DFT results

- ordered CuIn₀.₅Al₀.₅O₂ (space group Pmma), neutral Cu antisite on the In site, 32-atom cell: DFT (PBEsol) (remark: doubtful: the moment doesn't fit the electron count, so bands are partly filled on this k-mesh) net spin magnetisation per cell 1.655 μB, maximum local spin moment 0.661 μB
- La2ZnO4 (space group P-1), As substituting for O (site 4 of 4), 1 in 16: DFT (PBEsol) net spin magnetisation per cell 1 μB, maximum local spin moment 0.339 μB